DFT results

1. dolomite-type MgSrC2O6: PBEsol+D3(BJ) (remark: doubtful) hole mass (harmonic mean over directions) 3.736 m_e
2. orthorhombic Al2GaInSb4 [Amm2]: r2SCAN formation energy -0.24 eV per atom
3. tetragonal MgBeGeTe4 [I-4]: r2SCAN0 calculated band gap 2.16 eV
4. tetragonal Na3KSe2 [P-4m2]: PET-OMat-S (machine-learned potential) volume 29.9 Å³ per atom
5. trigonal ZrCu2P2 [P-3m1], [0001] axis strained by +4.5%, remaining dimensions unchanged: PBEsol density of states within about 0.2 eV of the Fermi level 0.170 states/eV per atom, energy relative to the unstrained cell 21.42 meV/atom, uniaxial stress, positive in tension 9.720 GPa
6. cubic ScSrBaAsO6 [F-43m]: MS-B86bl (remark: doubtful) hole mass (harmonic mean over directions) 1.245 m_e
7. trigonal Zn3CdMg2Se6 [P3m1]: r2SCAN density 4.619 g/cm³, mean distance to the nearest neighbour 2.505 Å, lattice constant a 4.116 Å, lattice constant c 20.36 Å, mean distance from the Se site to its 4 nearest neighbours 2.530 Å
8. rhombohedral LiAg4I5 [R-3m]: PET-OMat-S (machine-learned potential) lowest optical phonon at the zone centre (negative if imaginary) 10.05 cm⁻¹
9. orthorhombic GaPd2Al [Cmcm], lattice parameters set to MgPd2Ga values: HSEsol density of states within about 0.2 eV of the Fermi level 0.254 states/eV per atom
10. cubic ZnGe2 [Fm-3m]: PBEsol volume 18.9 Å³ per atom
11. tetragonal Al5P2AsBi2 [I-4m2]: HISS elastic Debye temperature 337.0 K
12. triclinic InTlSr2Br5Cl [P1]: MACE-MPA-0 (machine-learned potential) transverse speed of sound in a polycrystal 1.181 km/s, elastic Debye temperature 116.0 K